At the DD-PBE0 on HSE06 geometries level, a pair made of P incorporated on the Si sublattice and a vacant O site in zircon-type ZrSiO4 (charge 0, spin 1/2, about Cs symmetry, nucleus: Zr with 7 O at 2.12 to 2.28 Å, 3.67 Å from the atom with the most spin) (remark: not checked against measurements) shows a C_Q(⁹¹Zr) of -48.8 MHz.